First-principles data

monoclinic GaIn2As2Sb in #6 was studied in SOGGA, where its formation enthalpy equals -0.12 eV/atom.
Within r2SCAN+D3(BJ), P on the S site (P(S)) (site 3 of 4) in orthorhombic MoWTa2S8 in #44 (1 out of 16) is found to have a substitution energy of 2.28 eV.
Within PBEsol+DMFT, orthorhombic VMg3O4 in #65 is found to have a largest paramagnetic-state d-shell local moment at long times of 2.908 Bohr magnetons and a maximum equal-time d-shell moment of 2.984 Bohr magnetons.
Within DFT (r2SCAN), orthorhombic AgLa2As in #63 is found to have a unit-cell edge length a of 4.201 Å, a cell parameter along the b axis of 19.48 Å, a lattice parameter c of 5.918 Å, a ρ of 6.316 g/cm3, an average nearest-neighbor distance of 3.012 Å and a minimum distance between any two atoms of 2.963 Å.
Within WC, a neutral As-on-P antisite (As(P)) in rhombohedral Al3Ga2PAs4 in #160 (70-atom supercell, referenced to the pure elements) (remark: doubtful: it includes the strain energy of another functional's geometry) is found to have a defect formation energy of 0.14 eV.
Mo substituting for Ge in ZnGeO3 in Pnma (1 in 8) was studied in r2SCAN+D3(BJ)-ATM, where its substitution energy equals -0.06 eV.
orthorhombic InAlRhIrFe2Hf2 in #24 was studied in PET-OMat-S (machine-learned potential), where its transverse elastic wave velocity in the polycrystal equals 2.699 km/s and its Debye temperature from elastic constants equals 360.1 K.
orthorhombic zinc tellurite (ZnTeO3) in #62 was studied in MACE-MPA-0 (machine-learned potential), where its VRH shear modulus G equals 33.55 GPa, its isotropic Young's modulus in the Voigt–Reuss–Hill (VRH) scheme equals 90.35 GPa, its Voigt-Reuss-Hill Poisson ratio ν_VRH equals 0.346, its longitudinal sound velocity vl (polycrystalline) equals 4.746 km/s, its transverse elastic wave velocity in the polycrystal equals 2.300 km/s and its Debye temperature from elastic constants equals 330.5 K.
Within HISS, NaAlSe2 in C2/m is found to have a theoretical widest band gap in the vicinity of the Fermi level of 4.026 eV and a theoretical energy gap between occupied and unoccupied states of 4.026 eV.
Within hybrid DFT (HSE06), cubic Pd4PtZr in #216 is found to have an average DOS within approximately ±0.4 eV of the Fermi level of 0.472 states/eV per atom, a VRH shear modulus G of 65.81 GPa, an isotropic Young's modulus in the Voigt–Reuss–Hill (VRH) scheme of 177.2 GPa, an elastic tensor component C11 of 276.0 GPa, an elastic tensor component C12 of 149.6 GPa and an elastic tensor component C44 of 67.60 GPa.
Within hybrid DFT (HSE06), Br substituting for S (site 1 of 2) in Ag2Ga2S3Te in C2 (1 in 12) (remark: doubtful: it includes the strain energy of another functional's geometry) is found to have a substitution energy of 1.55 eV.
Within r2SCAN+D3(BJ), an orthorhombic Mo3Nb2Ti(010) slab in #38 (thickness t = 9.1 Å) is found to have a WF of 4.61 eV.